NaCl-type CaTe was studied in PET-OMat-S (machine-learned potential), where its ω_max(Γ) of the simulation cell equals 160.1 cm-1.

Pb2Si2GeC3 (space group Fmm2) was studied in PET-OMat-S (machine-learned potential) (remark: doubtful: it relaxed to a cell whose proportions differ from the given one's by over 8%), where its ω_max(Γ) of the simulation cell equals 827.1 cm-1 and its mixing energy relative to PbSiGe2 and PbSiC2 in the P-4m2 structure equals 123.4 meV atom⁻¹.

Within MACE-MPA-0 (machine-learned potential), Ge5PbSi3Zr (space group No. 44) is found to have an ω_max(Γ) of the simulation cell of 311.9 cm-1.

Within bond-order (force field), CdTe4Zn3 (space group No. 215) is found to have an ω_max(Γ) of the simulation cell of 237.0 cm-1 and a mixing energy relative to ZnTe and CdTe in the F-43m structure of 3.573 meV atom⁻¹.

LaO3Sc (space group No. 167) was studied in DFT-PBEsol, where its ω_max(Γ) of the simulation cell equals 690.2 cm-1.

Within DFT-PBEsol, InSn3 (space group Fm-3m) is found to have an ω_max(Γ) of the simulation cell of 90.07 cm-1.

AgMgZn (space group No. 63) was studied in PET-OMAD-S (machine-learned potential), where its ω_max(Γ) of the simulation cell equals 375.9 cm-1.

Within PBEsol+D3, Al3BP4 (space group P-43m) is found to have an ω_max(Γ) of the simulation cell of 605.3 cm-1 and a mixing energy relative to BP and AlP in the F-43m structure of 150.9 meV atom⁻¹.

Within SevenNet-0 (machine-learned potential), Al2LaO6Y (space group No. 155) is found to have an ω_max(Γ) of the simulation cell of 728.3 cm-1.

Within DFT-PBEsol, AlLuO3 (space group No. 161) is found to have an ω_max(Γ) of the simulation cell of 743.5 cm-1.

Ge3Si4Sn (space group No. 215) was studied in GFN1-xTB (tight binding), where its ω_max(Γ) of the simulation cell equals 343.8 cm-1 and its mixing energy relative to SiGe and SiSn in the F-43m structure equals -83.08 meV atom⁻¹.

Within DFT-r2SCAN, C2LiNa (space group No. 44) is found to have an ω_max(Γ) of the simulation cell of 1921 cm-1 and a mixing energy relative to LiC and NaC in the Immm structure of 60.60 meV atom⁻¹.

AsIn2Sb (space group No. 115) was studied in DFT-r2SCAN, where its ω_max(Γ) of the simulation cell equals 196.1 cm-1 and its mixing energy relative to InSb and InAs in the F-43m structure equals 24.67 meV atom⁻¹.

Within DFT (LDA), ZnTe (space group F-43m) is found to have an ω_max(Γ) of the simulation cell of 190.8 cm-1.

Ca4SiI3Br (space group P-43m) was studied in PET-OMAD-S (machine-learned potential), where its ω_max(Γ) of the simulation cell equals 237.8 cm-1.

GaIn3Sb4 (space group No. 215) was studied in DFT (LDA), where its ω_max(Γ) of the simulation cell equals 198.1 cm-1 and its mixing energy relative to InSb and GaSb in the F-43m structure equals 10.34 meV atom⁻¹.

A sheet of Bi2S5Sb2Se was studied in DFT-PBE, where its ω_max(Γ) of the simulation cell equals 260.1 cm-1.

Within DFT-PBEsol, AlGaInN4Sc (space group No. 10) is found to have an ω_max(Γ) of the simulation cell of 627.3 cm-1 and a mixing energy relative to ScIn2AlN4 and ScGa2AlN4 in the P2/m structure of -6.378 meV atom⁻¹.

Hg4Te3Se (space group P-43m) was studied in r2SCAN+D3(BJ)-ATM, where its ω_max(Γ) of the simulation cell equals 149.7 cm-1 and its mixing energy relative to HgTe and HgSe in the F-43m structure equals 8.569 meV atom⁻¹.

Within EAM (force field), AgAl4Cu (space group No. 67) (remark: doubtful: it relaxed to a cell whose proportions differ from the given one's by over 8%) is found to have an ω_max(Γ) of the simulation cell of 308.5 cm-1.

Within PET-OMAD-S (machine-learned potential), Ge2P4Si (space group No. 11) is found to have an ω_max(Γ) of the simulation cell of 496.1 cm-1.

As3Ga2In2P (space group No. 42) was studied in DFT-PBEsol, where its ω_max(Γ) of the simulation cell equals 323.1 cm-1 and its mixing energy relative to InGaAs2 and InGaP2 in the P-4m2 structure equals 3.552 meV atom⁻¹.

O4SiSn (space group No. 109) was studied in SevenNet-0 (machine-learned potential), where its ω_max(Γ) of the simulation cell equals 828.5 cm-1.

Cd2MgSe3TeZn (space group No. 1) was studied in r2SCAN+D3(BJ), where its ω_max(Γ) of the simulation cell equals 292.8 cm-1 and its mixing energy relative to MgCd2ZnTe4 and MgCd2ZnSe4 in the I-4 structure equals 9.598 meV atom⁻¹.